DFT results

Q: What does vdW-DF2 give for orthorhombic CrIrS (No. 63)?
A: The formation energy is -0.38 eV per atom.